DFT results

Crystal  Space group  Theory  Unit cell dimension a [angstrom]  Unit-cell parameter c [angstrom]
CuCr2Se4  I41/amd  GGA-PBEsol  7.230  10.22